First-principles data

Q: What does r²SCAN+rVV10 give for KTb2CuS4 (#63)?
A: The elongation of the equilibrium crystal shape is 1.06, the flatness of the minimum-surface-energy crystal shape is 1.009, the Wulff area fraction of the main facet family is 57 %, the surface energy weighted by Wulff facet area fractions is 0.69 J m⁻², the energy of formation of a 5 nm nanocrystal is -1.813 eV/atom and the Wulff shape sphericity Ψ is 0.86.

Task: estimate the r2SCAN meta-GGA result for Y2Ir3Ge5 (#72).
Answer: elongation of the equilibrium crystal shape 1.11, flatness of the minimum-surface-energy crystal shape 1.08, Wulff area fraction of the main facet family 20 %, surface energy weighted by Wulff facet area fractions 1.28 J m⁻², energy of formation of a 5 nm nanocrystal -0.600 eV/atom and Wulff shape sphericity Ψ 0.96